Calculated properties

| formula | functional | work of separation [J/m²] | minimum interfacial distance [Å] | interface dipole potential [eV] |
|---|---|---|---|---|
| film of BaB₂O₄(11-20) on InSe(0001) (P6₃/mmc) | r2SCAN+rVV10 | 0.28 | 2.97 | -0.48 |